Simulation summary

Si₀.₅Ge₀.₅(100) with all dimers as OH–Si–Ge–H, alternating in orientation along the row, O atom (in O3Ru; bonded to Ru, and to Si of the surface) of reacted RuO4 (split into O2Ru (on Ge and Si), O (on Si) and O (on Ge and Si)), areal coverage of 0.82 per square nanometer by r2SCAN ΔSCF on r2SCAN+rVV10 geometries (remark: not checked against measurements; one random arrangement of the alloy; other products may be lower) -> O 1s BE shift, initial-state part (reference: O bonded to Ru in gas-phase RuO₄) -2.84 eV
(0001) face of hexagonal-phase La₂O₃ after hydroxylation, with OH at an areal density of 10.0 nm⁻², surface O atom (bonded to 3 La, and to W of the adsorbate; 0.7 Å below the adsorbate-free surface's top heavy atom) beside the adsorbed product of the step O-H* + WF6 → O-WF5* + HF, areal coverage of 0.83 per square nanometer by r2SCAN ΔSCF on r2SCAN+rVV10 geometries (remark: its lab check passed, but had no case like this; one of several forms of this termination; the surface is metastable, as it has a lower form; the substrate's O line converged slowly; the product may have lower forms) -> initial-state O 1s chemical shift referenced to the substrate signal 1.50 eV
monoclinic HfO2(001) on amorphous SiO2, O atom (bonded to 3 Hf at 2.02 to 2.09 Å; 2.5 Å from the defect's centre; 3.3 Å into the monoclinic HfO2 from the interface) at an O vacancy (charge -1; spin moment 1 μB; 2.5 Å into the monoclinic HfO2 from the interface) in a stack by PBEsol ΔSCF on HSE06 geometries (remark: atoms' shifts narrowly missed their lab check; one small model of the interface) -> ΔEB^initial(O 1s) vs. the same atom without the defect -0.14 eV, contribution of final-state screening to the oxygen 1s XPS shift compared with the same atom without the defect -0.13 eV
hydroxylated α-Al₂O₃ (0001) facet with bridge-bonded OH at a surface concentration of 15.3/nm², O atom (in C4H10AlO4; bonded to C and O; accepting an H bond from O) of the adsorbed product of the step O-AlMe(OiPr)* + O3 → O-Al(OiPr)(OOOMe)* (earlier: AlMe2(OiPr) monomer binds at O-H and loses Me as CH4), areal coverage of 0.73 per square nanometer by r2SCAN ΔSCF on r2SCAN+rVV10 geometries (remark: not checked against measurements; the product may have lower forms) -> initial-state contribution to the O 1s core-level shift relative to O bonded to O in gas-phase O₃ -2.12 eV
clean Ge(100)-p(2×2) with buckled dimers, O atom (bonded to H and C) of intact adsorbed EtCOOH, areal coverage of 0.78 per square nanometer by r2SCAN ΔSCF on r2SCAN+rVV10 geometries (remark: not checked against measurements) -> initial-state part of the O 1s shift (relative to O bonded to H and C in gaseous EtCOOH) 1.40 eV
NH-terminated TiN(111) (1 ML of NH on the sites of the next N layer), O atom (in H2O, which has no bond to the surface; bonded to 2 H; accepting an H bond from N, donating an H bond to O) of reacted H2O2 (split into O (on Ti) and H2O (with no bond to the surface)), areal coverage of 1.08 per square nanometer by r2SCAN ΔSCF on r2SCAN+rVV10 geometries (remark: not checked against measurements; an idealized termination; other products may be lower) -> initial-state part of the O 1s shift (relative to O bonded to H and O in gaseous H2O2, after adding the adsorbate-free surface's work function) -3.29 eV
α-cristobalite SiO₂(101) with 4.9 Q³ silanols/nm², surface O atom (bonded to H and Si, and to Fe of the adsorbate; level with the adsorbate-free surface's top heavy atom) beside the adsorbed product of the step O-Fe(C5H5)* + H2O → O-Fe(OH)* + CpH (earlier: FeCp2 binds at O-H and loses Cp as CpH), areal coverage of 0.61 per square nanometer by r2SCAN ΔSCF on r2SCAN+rVV10 geometries (remark: its lab check passed, but had no case like this; the product may have lower forms) -> initial-state O 1s chemical shift referenced to the substrate signal 1.11 eV
SiO₂ on (1-100)-oriented SiC (4H polytype), O atom (bonded to 1 C at 1.44 Å and 1 Si at 1.62 Å with an angle of 122°; 2.6 Å from the defect's centre; 1.0 Å into the amorphous SiO2 from the interface) at a Si dangling bond (backed by three C) (charge 0; spin moment 1 μB; 0.4 Å into the 4H-SiC from the interface) in a stack by PBEsol ΔSCF on HSE06 geometries (remark: atoms' shifts narrowly missed their lab check; one small model of the interface) -> ΔEB^initial(O 1s) vs. the same atom without the defect -0.01 eV, contribution of final-state screening to the oxygen 1s XPS shift compared with the same atom without the defect -0.13 eV